Calculated properties

We ran DFT (r2SCAN) on NiCoO₂ (space group R3̄m) (start: r²SCAN) and found that its band gap of the r2SCAN run from which G0W0 starts is 0.85 eV.
We ran r2SCAN+rVV10 on ThC₂Cl₂ (space group Pmmn) and found that its density is 5.23 g/cm³, its energy above competing phases is 429 meV/atom and its cohesive energy is 5.91 eV/atom.